DFT results

Q: What does r²SCAN give for Ca<sub>2</sub>TaPt<sub>3</sub>Ge<sub>4</sub> (C222)?
A: The density of electronic states g(E) within roughly 0.4 eV on either side of the Fermi level is 0.377 states/eV per atom.

Task: estimate the TASK result for a neutral Ta vacancy (site 2 of 3) in TiTa3Mo4 (P4/mmm) (32-atom cell).
Answer: density of electronic states g(E) within roughly 0.4 eV on either side of the Fermi level 0.878 states/eV per atom

Q: What does r²SCAN give for Rh<sub>Nb</sub> (12-fold site) in Nb<sub>5</sub>Se<sub>4</sub> (I4/m) (1 in 15)?
A: The density of electronic states g(E) within roughly 0.4 eV on either side of the Fermi level is 0.525 states/eV per atom.

Task: estimate the M06-SX result for RhCu<sub>2</sub>Al<sub>4</sub> (Cmmm).
Answer: density of electronic states g(E) within roughly 0.4 eV on either side of the Fermi level 0.176 states/eV per atom

Q: What does r²SCAN give for Hf substituting for Nb in Ba3FeNb2O9 (P-3m1) (1 in 6) (remark: doubtful)?
A: The density of electronic states g(E) within roughly 0.4 eV on either side of the Fermi level is 0.096 states/eV per atom.

Task: estimate the r²SCAN result for Ba<sub>2</sub>LaRuS<sub>6</sub> (Fm-3m) (remark: not the ground state).
Answer: density of electronic states g(E) within roughly 0.4 eV on either side of the Fermi level 0.453 states/eV per atom and spin polarization P close to the Fermi level -64.74 %

Q: What does PBEsol give for a neutral Sb vacancy (site 3 of 3) in Ba2Rh3PdSb4 (P-4m2) (30-atom cell)?
A: The density of electronic states g(E) within roughly 0.4 eV on either side of the Fermi level is 0.582 states/eV per atom.

Task: estimate the LDA result for Li<sub>Pd</sub> (site 2 of 2) in WPd<sub>3</sub> (I4/mmm) (16.7% Li).
Answer: density of electronic states g(E) within roughly 0.4 eV on either side of the Fermi level 0.713 states/eV per atom

Task: estimate the WC result for tetragonal titanium molybdenum tungsten phosphide Ti4MoWP4 (P4/m).
Answer: density of electronic states g(E) within roughly 0.4 eV on either side of the Fermi level 0.605 states/eV per atom

Q: What does r²SCAN give for a vanadium-for-Ti substitution in TiWPt<sub>2</sub>Si<sub>4</sub> (P4/mmm) (1 in 4)?
A: The density of electronic states g(E) within roughly 0.4 eV on either side of the Fermi level is 0.447 states/eV per atom, the spin polarization P close to the Fermi level is 3.15 %, the net spin magnetization integrated over the cell is 2.085 μ_B and the maximum atom-resolved spin moment is 1.557 μ_B.

Task: estimate the r²SCAN result for V<sub>Pt</sub> (q = 0) in Pt<sub>2</sub>AgGa<sub>2</sub> (P4/mbm) (30-atom cell).
Answer: density of electronic states g(E) within roughly 0.4 eV on either side of the Fermi level 0.242 states/eV per atom

Q: What does mBEEF give for Ti substituting for Zr in Hf3Zr3VBi2 (P31m) (1 in 9) (remark: doubtful: the cells may differ in a second way, such as a distortion that only some of them made, so their differences needn't come from the stated change)?
A: The density of electronic states g(E) within roughly 0.4 eV on either side of the Fermi level is 0.790 states/eV per atom.

Task: estimate the r²SCAN result for Zn substituting for Pt in PtGe2 (Pnnm) (1 in 8).
Answer: density of electronic states g(E) within roughly 0.4 eV on either side of the Fermi level 0.294 states/eV per atom

Q: What does HSE06 give for Zr<sub>La</sub> in LaRuAsO (P4/nmm) (25% Zr)?
A: The density of electronic states g(E) within roughly 0.4 eV on either side of the Fermi level is 0.133 states/eV per atom.

Q: What does optB86b-vdW give for SrAg<sub>4</sub> (I4/mmm)?
A: The density of electronic states g(E) within roughly 0.4 eV on either side of the Fermi level is 0.354 states/eV per atom.

Q: What does MS-B86bl give for Sb<sub>Se</sub> (next to 3 Zr) in Hf<sub>2</sub>ZrSe<sub>2</sub>Te<sub>4</sub> (P3m1) (1 in 8)?
A: The density of electronic states g(E) within roughly 0.4 eV on either side of the Fermi level is 0.233 states/eV per atom.

Task: estimate the vdW-DF3-opt2 result for TaSn<sub>2</sub> (P3<sub>1</sub>12).
Answer: density of electronic states g(E) within roughly 0.4 eV on either side of the Fermi level 0.430 states/eV per atom

Task: estimate the r2SCAN+rVV10 result for Mn<sub>7</sub>VB<sub>8</sub> (C2) (close pair).
Answer: density of electronic states g(E) within roughly 0.4 eV on either side of the Fermi level 0.387 states/eV per atom, spin polarization P close to the Fermi level 12.91 %, net spin magnetization integrated over the cell 29.98 μ_B and maximum atom-resolved spin moment 2.371 μ_B

Q: What does BEEF-vdW give for Ca<sub>3</sub>Zn<sub>2</sub>Cd<sub>2</sub> (Immm)?
A: The density of electronic states g(E) within roughly 0.4 eV on either side of the Fermi level is 0.693 states/eV per atom and the alloy formation enthalpy from the Immm parent compounds Ca<sub>3</sub>Zn<sub>4</sub> and Ca<sub>3</sub>Cd<sub>4</sub> is 0.916 meV per atom.

Task: estimate the PBEsol result for Pb<sub>Ge</sub> in antiperovskite Ca<sub>3</sub>GeN (1 in 8).
Answer: density of electronic states g(E) within roughly 0.4 eV on either side of the Fermi level 0.659 states/eV per atom

Q: What does r²SCAN give for Ru<sub>Ti</sub> in TiRh<sub>3</sub> (Pm-3m) (1 in 8)?
A: The density of electronic states g(E) within roughly 0.4 eV on either side of the Fermi level is 0.770 states/eV per atom.

Task: estimate the PBEsol result for V<sub>Pt</sub> (q = 0) in SrMgPt<sub>2</sub>Sn (I-4m2) (25-atom cell).
Answer: density of electronic states g(E) within roughly 0.4 eV on either side of the Fermi level 0.488 states/eV per atom

Task: estimate the PBEsol result for Y substituting for Sn in Ti2Sn (P63/mmc) (1 in 12) (remark: doubtful: the average over energy may be far from the value at the Fermi level itself, and can even change the other way).
Answer: density of electronic states g(E) within roughly 0.4 eV on either side of the Fermi level 0.998 states/eV per atom

Q: What does optPBE-vdW give for Mg<sub>Mn</sub> (6-fold site) in Cr<sub>3</sub>Mn<sub>3</sub>Te<sub>8</sub> (R-3m) (1 in 6)?
A: The density of electronic states g(E) within roughly 0.4 eV on either side of the Fermi level is 0.357 states/eV per atom, the spin polarization P close to the Fermi level is 38.64 %, the net spin magnetization integrated over the cell is 41 μ_B and the maximum atom-resolved spin moment is 4.068 μ_B.